Calculated properties

At the HSE06-D3(BJ)//r²SCAN+rVV10 level, the reaction H* + H* → H2(g) (recombinative desorption) at the two atoms of one dimer (Si-H and Si-H) on H-covered Si0.5Ge0.5(001)-(2×1) under −2.0% epitaxial strain, commensurate with Si (2.36 nm² simulation cell) (remark: not checked against measurements; one random arrangement of the alloy) shows an overall reaction energy, products separated of 2.14 eV, a reaction energy to the adsorbed products, before desorption of 2.06 eV and a ΔE_des of the gaseous product of 0.08 eV.
According to r²SCAN+rVV10//rev-vdW-DF2, the dissociation of adsorbed BBr into adsorbed B and Br on Mo(110) (remark: not checked against measurements) has an energy of reaction with all species adsorbed separately of -1.01 eV.
At the optB88-vdW//rev-vdW-DF2 level, the elementary step AlH(CH3)2* + TiI4* → AlH(CH3)2I* + TiI3* on Al-terminated Al3Ti(110) (remark: this method puts whole depositions too far uphill; a bond is so stretched that an adsorbate may be little more than its pieces) shows an energy of reaction with all species adsorbed separately of -0.12 eV.
At the RPBE//rev-vdW-DF2 level, the reaction AlH(acac)* → AlH* + acac* on Al-terminated θ-CuAl2(001) (acac: acetylacetonate) (remark: this method puts whole depositions too far uphill; the surface itself rearranges) shows an energy of reaction with all species adsorbed separately of 0.19 eV.
At the optB88-vdW//rev-vdW-DF2 level, the reaction Ti(CH3CH(CH3)O)3(NH)* → Ti(CH3CH(CH3)O)3* + NH* on N/Ti-terminated TiN(100) (remark: this method puts whole depositions too far uphill) shows an energy of reaction with all species adsorbed separately of 1.87 eV.
At the rev-vdW-DF2 level, the elementary step CH3CHC* + * → CH2CHC* + H* on tetragonal MoSi2(112) with Si termination (remark: not checked against measurements; the surface itself rearranges) shows an energy of reaction with all species adsorbed separately of -0.50 eV.
According to RPBE//rev-vdW-DF2, the reaction Ru(tmm)* + O* → Ru(CH2C(CH)CH2)* + OH* on Ru(10-11) (tmm: trimethylenemethane) (remark: this method puts whole depositions too far uphill) has an energy of reaction with all species adsorbed separately of 0.47 eV.
At the optB88-vdW//rev-vdW-DF2 level, the reaction CH2N* → CH2* + N* on N-terminated ε-TaN(10-11) (remark: not checked against measurements) shows an energy of reaction with all species adsorbed separately of -0.48 eV.
At the r²SCAN+rVV10//rev-vdW-DF2 level, the surface reaction Rh(CH2CHCH2)(CO)2(a) → Rh(CO)2(a) + CH2CHCH2(a) on Si-terminated MnP-structured RhSi(011) (axes b < a < c) (remark: this method puts whole depositions too far uphill) shows an energy of reaction with all species adsorbed separately of -0.45 eV.
According to rev-vdW-DF2//r²SCAN+rVV10, the etch step (*Si)2(*SiH)SiH + H(g) → (*Si)(*SiH)SiH2 + *Si (H• breaking the Si-Si back bond; doped with P; P in place of a subsurface Si, two bonds from the site) on Si(100)-(2×1), with one H on each dimer atom (1.18 nm² cell) (remark: not checked against measurements; a state is metallic, and so sensitive to the k-mesh; for very heavy doping, and the dopant's effect is uncertain by about 0.1 eV) has an energy change on forming the product from the separated reactants of -1.94 eV.
According to optB88-vdW//rev-vdW-DF2, the reaction MoOCl3* → MoCl3* + O* on Mo/N-terminated β-Mo2N(001) (remark: this method puts whole depositions too far uphill) has an energy of reaction with all species adsorbed separately of 0.91 eV.
At the HSE06-D3(BJ)//r²SCAN+rVV10 level, the reaction [C6H6N]* + MoOF4 → F* + [C6H6N]MoOF3 at a full inhibitor layer of aniline (bound by aniline + OH* → C6H6N* + H2O; 4.5 per nm²), less one molecule per cell, on amorphous Al2O3 with 7.2 OH per 100 Å² of surface (1.11 nm² periodic slab model) (remark: not checked against measurements; one patch of a glass that a learned potential made; the slab has a lower form) shows a reaction energy including product desorption, relative to the separated reactants of -0.07 eV.
According to rev-vdW-DF2, the elementary step SiHCH3* → SiCH3* + H* on the Ru/Si-terminated (110) surface of RuSi in the CsCl structure type (remark: not checked against measurements) has an energy of reaction with all species adsorbed separately of 0.04 eV.
At the optB88-vdW//r²SCAN+rVV10 level, the reaction AlMe2(OiPr) → AlC4H10O* + CH3* (AlMe2(OiPr) = isopropoxodimethylaluminium) at a full inhibitor layer of aniline (bound by aniline → C6H6N* + ½ H2; 2.0 per nm²) on clean W(110) (1.48 nm² periodic slab model) (remark: not checked against measurements) shows an energy of the adsorbed products relative to the separated reactants of -1.53 eV.
According to optB88-vdW//r²SCAN+rVV10, the reaction O-H* + MoO2Cl2 → O-MoO2Cl* + HCl at a full inhibitor layer of butanal (bound by butanal + H* → C4H9O*; 3.0 per nm²) on hydroxylated m-ZrO2(-111) with 4.5 bridging OH/nm² (1.33 nm² periodic slab model) (remark: not checked against measurements; other bonds change too) has a reaction energy including product desorption, relative to the separated reactants of -0.80 eV.
At the r²SCAN+rVV10 level, the etch step *AlCl2 + *Cl → AlCl3(g) (the Al is an adatom, and takes Cl from the terrace) on Al(111) with 0.9 Cl/nm² on the terrace (in-plane supercell area: 1.10 nm2) (remark: not checked against measurements) shows a ΔE_rxn including desorption of the products of 0.86 eV, a reaction energy to the adsorbed products, before desorption of -0.33 eV and an energy change on desorption of the gaseous product of 1.19 eV.
At the rev-vdW-DF2 on r²SCAN+rVV10 geometries level, the reaction Si-O + HCl → Si-Cl + H-O of one molecule with one Si-O bond in methyl-terminated OSG (SiCOH) with Me/Si = 1.0 (Si22C22O33H66 cell) (lowest obtained in a survey of bonds of the same type) (remark: the same calculation in r2SCAN+rVV10 missed its lab check on reaction energies; the glass is a bond-switching model) shows a reaction energy ΔE referenced to the isolated molecule and the bare glass, negative if favorable of -0.32 eV.
According to r²SCAN+rVV10, the reaction BCl3 → BCl2* + Cl* (dissociative adsorption) on bare, siloxane-bridged (0001) surface of α-quartz SiO2 (computational cell spanning 1.44 nm^2) (remark: not checked against measurements; may be largely strain) has an E(product) − E(separated reactants) of 2.71 eV.
At the RPBE//rev-vdW-DF2 level, I atom transfer from adsorbed SiH2I2 to the Si-terminated NiSi2(111) surface, leaving SiH2I* (remark: not checked against measurements) shows an energy of reaction with all species adsorbed separately of -0.99 eV.
At the r²SCAN+rVV10//rev-vdW-DF2 level, the reaction SiCl* → Cl* + Si* on Si-terminated NbSi2(10-12) (remark: not checked against measurements) shows an energy of reaction with all species adsorbed separately of -0.10 eV.
According to optB88-vdW//rev-vdW-DF2, the reaction SiBr2Cl* → SiBr2* + Cl* on Si-terminated TiSi(210) (axes b < c < a) (remark: not checked against measurements) has an energy of reaction with all species adsorbed separately of -0.19 eV.
According to optB88-vdW//rev-vdW-DF2, the reaction AlF* + H* → Al* + HF* on Al-terminated γ-TiAl(110) (remark: this method puts whole depositions too far uphill) has an energy of reaction with all species adsorbed separately of 2.65 eV.
According to optB88-vdW//rev-vdW-DF2, the reaction SiI3N(C(CH3)(NCH3))(CH3)* → Me-amd* + SiI3* on Ni-terminated δ-Ni2Si(100) (axes b < a < c) (Me-amd: N,N'-dimethylacetamidinate) (remark: not checked against measurements; a lower, chelated state may have been missed) has an energy of reaction with all species adsorbed separately of -1.56 eV.
According to r²SCAN+rVV10//rev-vdW-DF2, the reaction SiH2N(CH3)2* → SiHN(CH3)2* + H* on Ni/Si-terminated NiSi(010) (axes b < a < c) (remark: not checked against measurements) has an energy of reaction with all species adsorbed separately of -0.53 eV.
At the RPBE//rev-vdW-DF2 level, B–hfac bond cleavage on Rh(111) (BOC(CF3)(CHC(CF3)(O))* → hfac* + B*) (hfac: hexafluoroacetylacetonate) (remark: not checked against measurements) shows an energy of reaction with all species adsorbed separately of 0.98 eV.
According to r²SCAN+rVV10//rev-vdW-DF2, the decomposition of surface-bound CH3C(CH)NC to surface-bound CH3C(C)NC and hydrogen adatom on Ni(111) (remark: not checked against measurements) has an energy of reaction with all species adsorbed separately of -0.11 eV.
At the rev-vdW-DF2//r²SCAN+rVV10 level, the reaction MoCl5 → MoCl4* + Cl* at a full inhibitor layer of aniline (bound by aniline → C6H6N* + ½ H2; 3.4 per nm²), less one molecule per cell, on bare WC(0001), ending in W (0.88 nm² periodic slab model) (remark: not checked against measurements) shows an energy of the adsorbed products relative to the separated reactants of -3.14 eV.
At the RPBE//rev-vdW-DF2 level, the reaction CuF* → Cu* + F* on Cu(111) (remark: this method puts whole depositions too far uphill) shows an energy of reaction with all species adsorbed separately of 0.12 eV.
According to ωB97M-V//r²SCAN+rVV10, the ligand transfer F* + AlCl(CH3)2 → Cl* + AlF(CH3)2, which hands Cl to a top Ga atom (originally bonded to 3 F and 2 O; already with 2 Cl in place of as many F) on fluorinated β-Ga2O3(010), with 11.6 F per nm² (1.37 nm² cell) (remark: not checked against measurements; other bonds change too; the ligand ends on another atom; the surface is metastable, as it has a lower form) has a reaction energy at infinite separation of both reactants and products of -0.60 eV and an energy change on desorption of the gaseous product of 1.21 eV.
At the HSE06-D3(BJ)//r²SCAN+rVV10 level, the reaction O-H* + Ru(tmm)(CO)3 → O-Ru(CO)3(tmm·H)* (Ru(tmm)(CO)3 = tricarbonyl(trimethylenemethane)ruthenium) at a full inhibitor layer of butanethiol (bound by BuSH + OH* → C4H9S* + H2O; 3.3 per nm²) on amorphous HfO2 with 6.7 OH per 100 Å² of surface (1.19 nm² periodic slab model) (remark: not checked against measurements; one patch of a glass that a learned potential made) shows an energy of the adsorbed products relative to the separated reactants of 1.02 eV.
According to rev-vdW-DF2, H transfer from adsorbed Cp to the Co/Si-terminated CoSi(100) surface to form cyclo[CCHCHCHCH]* and H* (remark: not checked against measurements) has an energy of reaction with all species adsorbed separately of 0.32 eV.
According to r²SCAN+rVV10, the reaction La-O + NH3 → La-NH2 + H-O of one molecule with one La-O bond in a-LaAlO3 (for one 2.79 Å bond chosen for a low-energy transition state, attacked La bonded to 6 O, leaving O bonded to 4 La at 87°, 127° and 130° to that bond) (remark: this method missed its lab check on reaction energies; a learned potential made the glass; other bonds change too; the search is unsure in glasses with a metal; the attacked bond doesn't fully break) has a reaction energy ΔE referenced to the isolated molecule and the bare glass, negative if favorable of -0.51 eV.